AFQMC on cohesion (against r2SCAN) predicts that tetragonal γ-lithium aluminium oxide has an AFQMC correction to E_coh of 0.02 eV per atom.
r2SCAN+rVV10 gives SbTe (P-3m1) a bulk modulus K of 33 GPa.
r²SCAN gives ThB4 (P4/mbm) a magnetic moment of 0.00 Bohr magnetons per atom.
r²SCAN predicts that Sr(OH)Cl (P63mc) has a heat of formation of -2.35 eV per atom.
r2SCAN+rVV10 predicts that HgZn2Te3 (Cc) has a magnetic moment of 0.00 Bohr magnetons per atom.
r²SCAN gives TeBr (C2/m) an electronic contribution to the dielectric constant from r2SCAN of 9.77.
r²SCAN gives In2Ru2O7 (Fd-3m) (remark: the magnetic order is undecided) a magnetic moment of 0.00 Bohr magnetons per atom.
r²SCAN predicts that Ga3Se (R-3m) has a bulk modulus K of 55 GPa.
r²SCAN predicts that ScAsTe (Pnma) has a magnetic moment of 0.00 Bohr magnetons per atom.
r²SCAN predicts that a (1 1 2) slab of FeCoB2 (Pmc2_1) has a γ_surf of 2.45 J/m².
the RPA on formation and cohesion (on r2SCAN's orbitals) predicts that anti-K2NiF4-type Sr4P2O has a formation energy E_f at the RPA level of -1.77 eV per atom and a RPA cohesive energy of 3.95 eV per atom.
G0W0@r2SCAN (with r2SCAN's spin-orbit coupling added) gives palladium(II) sulfite (P2_1/m) a theoretical G0W0+SOC direct band gap of 3.36 eV and a theoretical Eg,dir − Eg (G0W0+SOC) of 0.17 eV.